DFT results

When Ga2Al2N3As in P3m1 (+3% biaxial strain in the (0001) plane) is calculated with r²SCAN, the wavenumber of the lowest-lying optical phonon at the Brillouin zone centre (negative if imaginary) is 69.67 cm⁻¹.

When tetragonal HgGaS<sub>2</sub> in I4/mcm is calculated with PET-OMAD-S (machine-learned potential), the wavenumber of the lowest-lying optical phonon at the Brillouin zone centre (negative if imaginary) is -98.94 cm⁻¹.

When rhombohedral ordered GaAs<sub>0.4</sub>Sb<sub>0.6</sub> in R3m is calculated with r²SCAN, the wavenumber of the lowest-lying optical phonon at the Brillouin zone centre (negative if imaginary) is 37.04 cm⁻¹.

When monoclinic ZnAsS<sub>3</sub> in C2/m (+0.5% biaxial strain in the (001) plane) is calculated with HSE06+D3, the wavenumber of the lowest-lying optical phonon at the Brillouin zone centre (negative if imaginary) is 54.25 cm⁻¹.

When monoclinic CaBi<sub>2</sub> in P2<sub>1</sub>/m (on the lattice of CaSb2) is calculated with PBEsol, the wavenumber of the lowest-lying optical phonon at the Brillouin zone centre (negative if imaginary) is 41.07 cm⁻¹.

We ran PBEsol on orthorhombic Zn<sub>3</sub>Cd<sub>2</sub>In<sub>2</sub>S<sub>8</sub> in F222 (-1.2% biaxial strain in the (001) plane) and found that its wavenumber of the lowest-lying optical phonon at the Brillouin zone centre (negative if imaginary) is 40.55 cm⁻¹.

When Na2YBiTe4 in P2/m is calculated with PET-OMAD-S+D3(BJ) (machine-learned potential), the wavenumber of the lowest-lying optical phonon at the Brillouin zone centre (negative if imaginary) is 29.25 cm⁻¹.

When Pt3Cd in Pm-3m is calculated with HISS+SOC, the wavenumber of the lowest-lying optical phonon at the Brillouin zone centre (negative if imaginary) is 119.7 cm⁻¹.

We ran PBEsol on delafossite ScCuO<sub>2</sub> in R-3m (-2.4% uniaxial strain along [1-100]) and found that its wavenumber of the lowest-lying optical phonon at the Brillouin zone centre (negative if imaginary) is 133.4 cm⁻¹, its mean electronic dielectric constant ε<sub>∞</sub> is 6.175 and its mean long-wavelength refractive index is 2.485.

When tetragonal Ag<sub>2</sub>Au in I4/mmm is calculated with LDA, the wavenumber of the lowest-lying optical phonon at the Brillouin zone centre (negative if imaginary) is 92.42 cm⁻¹.

We ran MACE-MPA-0 (machine-learned potential) on trigonal YbMg<sub>2</sub>Sb<sub>2</sub> in P-3m1 and found that its wavenumber of the lowest-lying optical phonon at the Brillouin zone centre (negative if imaginary) is 75.65 cm⁻¹.

We ran LDA on Zr2Se in P63/mmc and found that its wavenumber of the lowest-lying optical phonon at the Brillouin zone centre (negative if imaginary) is 80.42 cm⁻¹.